OsPo2 in Pa-3, cubic, temperature: 300 | Boltzmann equation in PET-MAD, on a structure that the potential relaxed and DFT didn't | share of the lattice thermal conductivity that is tunnelling between modes at 300 K by the Boltzmann equation in a learned potential 2 % | share of the heat-carrying phonons' scattering that is by four-phonon collisions at 300 K by the Boltzmann equation in a learned potential 10 % | free path beyond which half of the heat is carried at 300 K by the Boltzmann equation in a learned potential 49.4 nm
Na2BaZrS4 in I-42d, tetragonal | DFT-r2SCAN | density 3.21 g/cm³ | energy above competing phases 66 meV/atom | cohesive energy 4.54 eV/atom
Li3Sn2Cl7 in P1, triclinic | r²SCAN+rVV10 | volume 21.6 Å³/atom
Ru3B5 in P-6m2 | DFT-r2SCAN | net magnetic moment 0.00 μB/atom
Li2CdAl in F-43m, cubic | DFT-PBEsol | net magnetic moment 0.00 μB/atom
RbBe2(BO3)F2 (rubidium beryllium fluoroborate) in R32, rhombohedral | r²SCAN, of the electrons alone, at long wavelengths | refractive index 1.470 | birefringence 0.071; vs observed: size of the birefringence 0.0751 (single crystal, at 546 nm)
Ti2Sn in P63/mmc | r²SCAN+rVV10 (remark: the magnetic order is undecided) | net magnetic moment 0.01 μB/atom
CaB3C3 in P-62m | DFT-PBEsol | volume 11.8 Å³/atom
Ba2LaN2Cl in Pc, monoclinic | r²SCAN+rVV10 | lowest optical vibration at Γ 48 cm⁻¹ | highest vibration at Γ, with the longitudinal shift 478 cm⁻¹ | mean frequency of the polar vibrations 90 cm⁻¹
HfPdAs in P-62m | DFT-r2SCAN | net magnetic moment 0.00 μB/atom
AgPbTeI in P3m1 | DD-r²SCANH with spin-orbit coupling | excess of the least direct gap over the band gap by DD-r2SCANH 0.07 eV
BaP2O6 (barium metaphosphate) in P1, triclinic | evGW0 from r²SCAN | least direct gap by evGW0 9.20 eV
GeAsTe in P3m1, trigonal | DFT-r2SCAN | density 6.56 g/cm³ | energy above competing phases 215 meV/atom | cohesive energy 2.85 eV/atom | states at Fermi level 0.44 per eV per atom
LiBiTe2 in Cm, monoclinic | DFT-HSE06 | calculated band gap 0.85 eV
Na5CaRh2Ge2 in P4mm, tetragonal | DFT-r2SCAN | net magnetic moment 0.00 μB/atom
ZrBCl in P-3m1, trigonal | optB86b-vdW | net magnetic moment 0.00 μB/atom
HP3-silicon disulfide | derived from a calculation of masses (PBEsol's bands fitted to HSE06's, without spin-orbit coupling) | limited density-of-states mass of the electrons in HSE06 0.48 mₑ
KBeF3 (potassium trifluoroberyllate) in Pnma, orthorhombic | r²SCAN+rVV10 | static dielectric constant 4.6
VSbO5 in P21/m, monoclinic | DFT-HSE06 | calculated band gap 3.73 eV
Tm2O2S in P-3m1 | DFT-r2SCAN | density 8.59 g/cm³ | energy above competing phases -103 meV/atom; vs observed: density 8.59 g/cm³ (X-ray)
α-Sr3(PO4)2 in R-3m | DFT-r2SCAN | density 4.52 g/cm³ | energy above competing phases -48 meV/atom | cohesive energy 5.85 eV/atom; vs observed: density 4.53 g/cm³ (trigonal)
cesium silver antimony chloride double perovskite | r²SCAN, averaged at 300 K | mean hole mass 0.44 mₑ
Al2VO4(PO4) in Amm2, orthorhombic | DFT-r2SCAN | volume 10.2 Å³/atom
Li2ZnAl in F-43m, cubic | DFT-r2SCAN | phonon-limited resistivity at 300 K 6.2 μΩ cm
K2SeBr6 (potassium hexabromoselenate) in P4/mnc, tetragonal | r²SCAN+rVV10 | net magnetic moment 0.00 μB/atom
BaPtB2O6 in R-3, temperature: 300 | Boltzmann equation in PET-OMat (on a structure that the potential relaxed and DFT didn't) | mean lattice thermal conductivity at 300 K by the Boltzmann equation in a learned potential 6.00 W/(m K) | lattice thermal conductivity in its best direction at 300 K by the Boltzmann equation in a learned potential 6.90 W/(m K) | lattice thermal conductivity in its worst direction at 300 K by the Boltzmann equation in a learned potential 4.10 W/(m K) | ratio of the best direction's lattice thermal conductivity to the worst's at 300 K by the Boltzmann equation in a learned potential 1.70 | mean lattice thermal conductivity with one isotope of each element at 300 K by the Boltzmann equation in a learned potential 6.10 W/(m K) | mean width of the phonons, as a share of their frequency, at 300 K by the Boltzmann equation in a learned potential 1.5 %
LiMgSb in P4/nmm, tetragonal | DFT-r2SCAN | formation energy -0.61 eV/atom
Ag4PbSI4 in P3m1, trigonal | HSE06 with spin-orbit coupling | share of the conduction edge's spins on one axis in HSE06 50 % | spin splitting at the conduction edge in HSE06 334 meV | band gap with spin-orbit coupling in HSE06 1.16 eV | spin splitting at the valence edge in HSE06 0.000 meV | Rashba coefficient of the conduction edge in HSE06 2.00 eV Å | Rashba coefficient of the valence edge in HSE06 0.01 eV Å
CsNa2MgP in P4/nmm, tetragonal | r²SCAN+rVV10 | formation energy -0.42 eV/atom
CsNb9S18 in P-6m2 | DFT-PBEsol | formation energy -1.19 eV/atom
Y2C2HCl in Cm | linear response in r²SCAN | electron-phonon coupling λ 0.77
Au4P2S6 in C2/m, monoclinic | r²SCAN+D4 | formation energy -0.09 eV/atom